First-principles data

crystal	system	theory	remark	equivalent sphere diameter below which it is more stable than the monoclinic (P21/c) phase (at that phase's density) [nm]
Wulff-shaped particle of tetragonal (P42/nmc) HfO2	bare, from bulk and surface energies alone	r2SCAN+rVV10	this method missed its lab check; rough under about 2 nm	1.0